With r2SCAN+rVV10, we obtain for the reaction RuCpEt(CO)2 → Ru(C5H5)(CO)2* + Et* (RuCpEt(CO)2 = dicarbonyl(cyclopentadienyl)(ethyl)ruthenium) on hydroxylated ZrO₂(1̄11) in the monoclinic phase, with 4.5 bridging OH/nm² (supercell area of 1.33 nm²) (remark: the saddle covers only part of the step) a dTS(Ru–O) of the bond formed in the reaction of 2.43 angstrom, a dTS(C–Zr) of the bond formed in the reaction of 2.62 angstrom, a dTS(Ru–C) of the bond cleaved in the reaction of 4.03 angstrom and a lower bound on the imaginary frequency along the reaction coordinate at the transition state of 124 cm-1.